Within ωB97X-D3(BJ), gaseous IrCp(N2)⁺ (doublet, cation of: (cyclopentadienyl)(dinitrogen)iridium) is found to have a Hirshfeld charge on the Ir atom of 0.36 e, a Hirshfeld charge on the cyclopentadienyl ligand of 0.48 e, a Hirshfeld charge on the dinitrogen ligand of 0.16 e, a Hirshfeld spin population on the Ir atom of 0.64, a Hirshfeld spin population on the cyclopentadienyl ligand of 0.27 and a Hirshfeld spin population on the dinitrogen ligand of 0.09. Within ωB97X-D3(BJ), gaseous IrI4 (name: iridium tetraiodide) is found to have a Hirshfeld charge on the Ir atom of 0.10 e, a least positive Hirshfeld charge on one I atom of -0.06 e, a most positive Hirshfeld charge on one I atom of 0.01 e, a Hirshfeld spin population on the Ir atom of 0.54, a lowest Hirshfeld spin population on one I atom of 0.07 and a highest Hirshfeld spin population on one I atom of 0.16. Within ωB97X-D3(BJ), gaseous IrCp(py) (name: (cyclopentadienyl)(pyridine)iridium) is found to have a Hirshfeld charge on the Ir atom of 0.16 e, a Hirshfeld charge on the cyclopentadienyl ligand of 0.02 e and a Hirshfeld charge on the pyridine ligand of -0.18 e. gaseous Ir(thd)(CO)⁻ (doublet, anion of: carbonyl(2,2,6,6-tetramethyl-3,5-heptanedionato)iridium) was studied in ωB97X-D3(BJ), where its Hirshfeld charge on the Ir atom equals -0.16 e, its Hirshfeld charge on the 2,2,6,6-tetramethyl-3,5-heptanedionato ligand equals -0.50 e, its Hirshfeld charge on the carbonyl ligand equals -0.34 e, its Hirshfeld spin population on the Ir atom equals 0.94, its Hirshfeld spin population on the 2,2,6,6-tetramethyl-3,5-heptanedionato ligand equals 0.06 and its Hirshfeld spin population on the carbonyl ligand equals -0.01. Within ωB97X-D3(BJ), gaseous IrCl⁺ (quartet, cation of: iridium monochloride) is found to have a Hirshfeld charge on the Ir atom of 0.87 e, a Hirshfeld charge on the Cl atom of 0.13 e, a Hirshfeld spin population on the Ir atom of 2.59 and a Hirshfeld spin population on the Cl atom of 0.41. Within ωB97X-D3(BJ), gaseous IrCp(C2H4)2⁻ (doublet, anion of: (cyclopentadienyl)bis(ethylene)iridium) (remark: the ion is at best metastable) is found to have a Hirshfeld charge on the Ir atom of 0.16 e, a Hirshfeld charge on the cyclopentadienyl ligand of -0.49 e, a least positive Hirshfeld charge on one ethylene ligand of -0.34 e, a most positive Hirshfeld charge on one ethylene ligand of -0.33 e, a Hirshfeld spin population on the Ir atom of 0.53 and a Hirshfeld spin population on the cyclopentadienyl ligand of 0.28. gaseous IrF(NH2)⁺ (triplet, cation of: amidofluoroiridium) was studied in ωB97X-D3(BJ), where its Hirshfeld charge on the Ir atom equals 0.79 e, its Hirshfeld charge on the F atom equals -0.10 e, its Hirshfeld charge on the amido ligand equals 0.31 e, its Hirshfeld spin population on the Ir atom equals 1.87, its Hirshfeld spin population on the F atom equals 0.20 and its Hirshfeld spin population on the amido ligand equals -0.07. Within ωB97X-D3(BJ), gaseous Ir(chd) (name: (1,3-cyclohexadiene)iridium) is found to have a Hirshfeld charge on the Ir atom of -0.01 e, a Hirshfeld charge on the 1,3-cyclohexadiene ligand of 0.01 e, a Hirshfeld spin population on the Ir atom of 0.86 and a Hirshfeld spin population on the 1,3-cyclohexadiene ligand of 0.14. gaseous Ir(thd)⁺ (doublet, cation of: (2,2,6,6-tetramethyl-3,5-heptanedionato)iridium) was studied in ωB97X-D3(BJ), where its Hirshfeld charge on the Ir atom equals 0.66 e, its Hirshfeld charge on the 2,2,6,6-tetramethyl-3,5-heptanedionato ligand equals 0.34 e, its Hirshfeld spin population on the Ir atom equals 0.99 and its Hirshfeld spin population on the 2,2,6,6-tetramethyl-3,5-heptanedionato ligand equals 0.01. Within ωB97X-D3(BJ), gaseous Ir(CO) (name: carbonyliridium) is found to have a Hirshfeld charge on the Ir atom of 0.06 e, a Hirshfeld charge on the carbonyl ligand of -0.06 e, a Hirshfeld spin population on the Ir atom of 1.03 and a Hirshfeld spin population on the carbonyl ligand of -0.03. Within ωB97X-D3(BJ), gaseous IrMeF3 (name: trifluoro(methyl)iridium) (remark: a ground state's spin is unsure) is found to have a Hirshfeld charge on the Ir atom of 0.60 e, a Hirshfeld charge on the methyl ligand of 0.00 e, a least positive Hirshfeld charge on one F atom of -0.24 e, a most positive Hirshfeld charge on one F atom of -0.18 e, a Hirshfeld spin population on the Ir atom of 2.16 and a Hirshfeld spin population on the methyl ligand of 0.15. Within ωB97X-D3(BJ), gaseous Ir(NO)⁻ (doublet, anion of: nitrosyliridium) is found to have a Hirshfeld charge on the Ir atom of -0.63 e, a Hirshfeld charge on the nitrosyl ligand of -0.37 e, a Hirshfeld spin population on the Ir atom of 0.88 and a Hirshfeld spin population on the nitrosyl ligand of 0.12. gaseous IrCp(C2Me2)⁻ (doublet, anion of: (2-butyne)(cyclopentadienyl)iridium) was studied in ωB97X-D3(BJ), where its Hirshfeld charge on the Ir atom equals -0.04 e, its Hirshfeld charge on the cyclopentadienyl ligand equals -0.50 e, its Hirshfeld charge on the 2-butyne ligand equals -0.46 e, its Hirshfeld spin population on the Ir atom equals 0.68, its Hirshfeld spin population on the cyclopentadienyl ligand equals 0.16 and its Hirshfeld spin population on the 2-butyne ligand equals 0.15. Within ωB97X-D3(BJ), gaseous Ir(OAc)2 (name: bis(acetato)iridium) is found to have a Hirshfeld charge on the Ir atom of 0.23 e, a Hirshfeld charge on each acetato ligand of -0.12 e, a Hirshfeld spin population on the Ir atom of 0.93 and a Hirshfeld spin population on each acetato ligand of 0.04. Within ωB97X-D3(BJ), gaseous IrCp(CO)(PMe3)⁺ (doublet, cation of: carbonyl(cyclopentadienyl)(trimethylphosphine)iridium) is found to have a Hirshfeld charge on the Ir atom of 0.12 e, a Hirshfeld charge on the cyclopentadienyl ligand of 0.31 e, a Hirshfeld charge on the carbonyl ligand of 0.07 e, a Hirshfeld charge on the trimethylphosphine ligand of 0.50 e, a Hirshfeld spin population on the Ir atom of 0.58 and a Hirshfeld spin population on the cyclopentadienyl ligand of 0.25. Within ωB97X-D3(BJ), gaseous IrO2(OH)⁻ (doublet, anion of: hydroxodioxoiridium) is found to have a Hirshfeld charge on the Ir atom of 0.17 e, a Hirshfeld charge on each lone O on the central Ir of -0.45 e, a Hirshfeld charge on the hydroxo ligand of -0.26 e, a Hirshfeld spin population on the Ir atom of 0.55, a Hirshfeld spin population on each lone O on the central Ir of 0.23 and a Hirshfeld spin population on the hydroxo ligand of -0.01.